{"compound": "PtFe2B2", "space_group": "P4/mbm", "method": "r2SCAN", "bulk modulus K [GPa]": 221}
{"compound": "AlNbO4", "space_group": "C2/c", "system": "(010) surface, 5.0 Å film", "method": "SOGGA", "remark": "doubtful: it includes the strain energy of another functional's geometry", "surface energy γ [J m⁻²]": 1.66}
{"compound": "RuLa", "space_group": "P63/mmc", "method": "PBEsol", "C13 [GPa]": 66.86, "C33 [GPa]": 212.3, "C44 [GPa]": 17.69, "isotropic Poisson ratio (VRH)": 0.385, "speed of sound (longitudinal, polycrystalline) [km/s]": 3.908, "transverse acoustic velocity vT in polycrystalline form [km/s]": 1.690}
{"compound": "PtGaGe", "space_group": "F-43m", "system": "neutral Ge-on-Ga antisite, 24-atom cell, from the pure elements", "method": "HSE06", "remark": "doubtful: it includes the strain energy of another functional's geometry", "E_f [eV]": 0.38}
{"compound": "SrHfO3", "space_group": "R-3c", "system": "V substituting for Hf, 1 in 6", "method": "HSE06", "remark": "doubtful", "calculated maximum bandgap in the neighbourhood of the Fermi energy [eV]": 2.641, "measured": "undoped SrHfO3 (cubic perovskite, Pm-3m): band gap 6.1 eV"}
{"compound": "AlIn5As6", "space_group": "Pm", "system": "tin incorporated on the indium sublattice (site 5 of 5), 1 in 10", "method": "r2SCAN", "remark": "doubtful", "substitution energy E_sub [eV]": 1.17}
{"compound": "Eu2PI", "space_group": "R-3m", "system": "neutral europium vacancy, 28-atom cell", "method": "HSE06", "total magnetization of the cell [Bohr magnetons]": 89, "maximum local spin moment [Bohr magnetons]": 6.906}
{"compound": "(11-20)-oriented ordered BaPd3Ga0.5Al0.5 surface", "space_group": "R-3", "system": "6.6 Å film", "method": "PBEsol", "surface energy γ [J m⁻²]": 1.13}
{"compound": "ordered Zn2Si0.5Ge0.5O4", "space_group": "I-4", "method": "r2SCAN", "mean atomic volume [Å^3/atom]": 11.7}
{"compound": "Al2AgCuS2Te2", "space_group": "P1", "method": "WC", "formation enthalpy [eV/atom]": -0.52}
{"compound": "IrCs2F2Br4", "space_group": "C2/m", "system": "aluminum incorporated on the iridium sublattice, 1 in 4", "method": "r2SCAN", "lattice parameter along the a axis [angstrom]": 12.77, "b-axis length [angstrom]": 7.514, "lattice constant c [angstrom]": 7.541, "avg. dopant–NN distance (2 neighbors) [angstrom]": 1.725, "relative change in volume per atom [%]": 0.430}
{"compound": "CaKCl3", "space_group": "Cmcm", "system": "neutral calcium vacancy, 30-atom cell", "method": "LDA", "remark": "doubtful: the cell, or its vacuum, may be too small for this result", "maximum local spin moment [Bohr magnetons]": 0.468}